Computed values

When KSc2AsS2 (P-3m1) is calculated with r²SCAN+rVV10, the E_f is -1.90 eV/atom. We ran r²SCAN on KRuO3 (Pm-3m) and found that its shear modulus μ is 115 GPa and its Young's modulus is 288 GPa. When Hf10Ge9TeO40 (C2, No. 5) is calculated with r²SCAN, the atomic volume is 10.5 Å³ per atom. When TaMoO4 (P-1) is calculated with HSE06, the atomic volume is 13.3 Å³ per atom. When a CsHf2Te3(0001) slab (P-6m2, No. 187) is calculated with r²SCAN, the work function Φ is 1.87 eV. We ran r²SCAN+rVV10 on a Zr3InN(130) slab (Cmcm, No. 63) and found that its γ_surf is 1.90 J m-2. When a Pd6InBBi(111) slab (F-43m, No. 216) (slab: large) is calculated with RPBE (remark: relaxed again to a volume 8% larger than its try's), the RPBE adsorption energy of H is -0.49 eV, the RPBE adsorption energy of S is -0.84 eV and the RPBE adsorption energy difference E_ads(H) − E_ads(S) is 0.35 eV. We ran r²SCAN on LiCa2YS4 (Cmmm, No. 65) and found that its E_f is -2.28 eV/atom. When Ba31CaTi7SiN32 (P1, No. 1) is calculated with r²SCANh, the E_f is -1.00 eV/atom. We ran HSE06 on NbVO5 (Pmn21, No. 31) and found that its calculated smallest valence-to-conduction band separation at the same k-point is 3.55 eV and its calculated band gap including spin-orbit coupling is 3.21 eV. We ran r²SCAN+rVV10 on BiTiRuO6 (P312) and found that its electron DOS mass is 3.52 m₀, its m*_DOS,h is 0.59 m₀, its minimum interband spacing to the next-higher band over near-edge electron states is 0.11 eV, its m*_e along the lightest axis is 2.65 m₀, its largest principal value of the conduction-band effective mass tensor is 2.74 m₀ and its magnitude of the exchange splitting of the conduction band edge is 0.00 eV. When MgHf15C8N8 (P1, No. 1) is calculated with LDA, the bulk modulus B is 270 GPa. We ran r²SCAN on La4Si4O13 (P-1) and found that its atomic volume is 13.7 Å³ per atom. When MnSi2 (Cmce) is calculated with r²SCAN, the shear modulus μ is 111 GPa and the Young's modulus is 266 GPa. We ran r²SCAN on the (100) surface of Fe4N3 (I4/mmm) and found that its work function Φ is 4.10 eV. We ran r²SCAN on Pt14CuGe (P-1) (no spin) and found that its calculated electronic band gap is 0.00 eV. We ran r²SCAN on ZrTaC2 (Fd-3m, No. 227) and found that its elongation ratio of the Wulff shape is 1, its flatness of the equilibrium crystal shape is 1, its average surface energy γ_avg of the Wulff particle is 1.70 J m-2 and its formation energy at a particle size of 5 nm is -0.707 eV/atom. When Al2SbP (I-42d) is calculated with r²SCAN, the r2SCAN high-frequency relative permittivity is 9.07. When CuHgZnScTe4 (I-4) is calculated with r²SCAN, the calculated smallest valence-to-conduction band separation at the same k-point is 1.18 eV. We ran r²SCAN+rVV10, against HSE06's band edges on Sb_{Te} in MgBeTe2 (Pna21, No. 33) and found that its donor ionisation energy (E_C − E_D) is 2.81 eV, its acceptor transition level relative to the valence band maximum is 0.99 eV, its deepest defect energy level (above the VBM or below the CBM, whichever is closer) is 0.99 eV, its acceptor-related photoluminescence band maximum ħω_max is 2.01 eV and its classical carrier capture barrier ΔE_b is 3.85 eV. We ran r²SCAN on Co2HfSi (Pnma, No. 62) and found that its E_f is -0.53 eV/atom. We ran r²SCAN on Y5Co3 (Cmcm, No. 63) and found that its E_f is -0.04 eV/atom. When Ni(NO3)2 (P-1) is calculated with r²SCAN+U+rVV10 (remark: the magnetic order is undecided), the maximum local magnetic moment is 1.70 μB, the saturation magnetization is 0.11 T and the energy change from FM to the most stable non-FM ordering is 0.0 meV per magnetic atom. We ran r²SCAN on Zr10MnSb5 (I422) and found that its elongation ratio of the Wulff shape is 1, its flatness of the equilibrium crystal shape is 1, its surface area fraction of the dominant form on the equilibrium crystal shape is 18 %, its average surface energy γ_avg of the Wulff particle is 1.48 J m-2, its formation energy at a particle size of 5 nm is -0.465 eV/atom and its particle sphericity from the Wulff construction is 0.97.